With r2SCAN, we obtain for one additional Ar atom incorporated in an amorphous Ta2N matrix (avg. over cells, w/o ZPE) (remark: not checked against measurements; the chain of hops may not join up in DFT; leaves out a cell with no converged saddle; for H in metallic glasses such barriers are mostly above the measured ones; a learned potential made the glass) a permeation barrier per Ar atom with respect to Ar gas of 9.18 eV.
With RPBE on rescaled r2SCAN geometries, we obtain for an extra O atom in amorphous Ni50Ta50 (mean over cells, without zero-point energy) (remark: not checked against measurements; for H in metallic glasses such barriers are mostly above the measured ones; a learned potential made the glass) an E_a per atom for permeation from triplet O2(g) of -1.38 eV.
Calculations on one additional Br atom incorporated in an amorphous Ti37Al27C36 matrix (avg. over cells, w/o ZPE) with PBEsol on rescaled r2SCAN geometries (remark: not checked against measurements; the chain of hops may not join up in DFT; for H in metallic glasses such barriers are mostly above the measured ones; a learned potential made the glass) yield a per-atom activation energy of the permeation coefficient with Br2 gas as the reference state of 2.94 eV.
Calculations on an extra N atom in amorphous W36Si14N50 (in one cell, at the highest saddle of the easiest endless path, with nearby atoms W 1.86, W 1.99, W 2.10, W 2.23 Å away, without zero-point energy) with PBEsol on rescaled r2SCAN geometries (remark: not checked against measurements; one hop may have a higher saddle; exchange with the host's own atoms wasn't searched, and may be easier; for H in metallic glasses such barriers are mostly above the measured ones; a learned potential made the glass) yield a per-atom activation energy of the permeation coefficient with N2 gas as the reference state of 1.32 eV and a diffusion activation energy E_D of 2.70 eV.
With RPBE on rescaled r2SCAN geometries, we obtain for one additional O atom incorporated in an amorphous Ru80P20 matrix (one supercell, top saddle on the easiest periodic (endless) path, surrounded by Ru at 1.95, 2.00, 2.03, 2.06 Å, no zero-point energy) (remark: not checked against measurements; for H in metallic glasses such barriers are mostly above the measured ones; a learned potential made the glass) an E_a per atom for permeation from triplet O2(g) of 1.22 eV.
With RPBE on rescaled r2SCAN geometries, we obtain for one additional O atom incorporated in an amorphous Ti42C17N41 matrix (single cell, highest saddle point on the lowest-barrier percolation path, Ti neighbors at 1.85, 2.02 and 2.12 Å, no ZPE correction) (remark: not checked against measurements; an unconverged hop may be higher; for H in metallic glasses such barriers are mostly above the measured ones; a learned potential made the glass) an E_a per atom for permeation from triplet O2(g) of -0.07 eV.
Calculations on an extra H atom in amorphous Ru80P20 (in one cell, at the highest saddle of the easiest endless path, with nearby atoms Ru 1.74, Ru 1.76, Ru 1.83, Ru 2.10, Ru 2.21 Å away, without zero-point energy) with r2SCAN (remark: this method missed its lab check on diffusion barriers; for H in metallic glasses such barriers are mostly above the measured ones; a learned potential made the glass) yield a per-atom activation energy of the permeation coefficient with H2 gas as the reference state of 0.70 eV and a diffusion activation energy E_D of 0.66 eV.
Calculations on one additional N atom incorporated in an amorphous Mo2C matrix (avg. over cells, w/o ZPE) with PBEsol on rescaled r2SCAN geometries (remark: not checked against measurements; a saddle's energy may be too low, if the glass itself settled; a cell of the glass isn't fully settled; the settled glass's own saddles weren't calculated, which makes the barrier unsure; for H in metallic glasses such barriers are mostly above the measured ones; a learned potential made the glass) yield a per-atom activation energy of the permeation coefficient with N2 gas as the reference state of 1.08 eV.
Calculations on an extra F atom in amorphous Ru70Ta30 (in one cell, at the highest saddle of the easiest endless path, with nearby atoms Ru 2.06, Ta 2.07, Ru 2.17, Ta 2.61 Å away, without zero-point energy) with r2SCAN (remark: not checked against measurements; an unconverged hop may be higher; for H in metallic glasses such barriers are mostly above the measured ones; a learned potential made the glass) yield a per-atom activation energy of the permeation coefficient with F2 gas as the reference state of -0.36 eV and a diffusion activation energy E_D of 1.77 eV.
Calculations on one additional C atom incorporated in an amorphous Ta50C25N25 matrix (in one cell, at the highest saddle of the easiest endless path, with nearby atoms N 1.92, Ta 2.10, Ta 2.16, Ta 2.18, Ta 2.33 Å away, without zero-point energy) with RPBE on rescaled r2SCAN geometries (remark: not checked against measurements; exchange with the host's own atoms wasn't searched, and may be easier; for H in metallic glasses such barriers are mostly above the measured ones; a learned potential made the glass) yield an activation energy of permeability per atom relative to diamond of 2.94 eV.
With r2SCAN, we obtain for one additional O atom incorporated in an amorphous Ru50Zr50 matrix (in one cell, at the highest saddle of the easiest endless path, with nearby atoms Zr 2.07, Ru 2.11, Zr 2.19, Ru 2.34 Å away, without zero-point energy) (remark: not checked against measurements; for H in metallic glasses such barriers are mostly above the measured ones; a learned potential made the glass) an E_a per atom for permeation from triplet O2(g) of -2.86 eV and a diffusion activation energy E_D of 1.96 eV.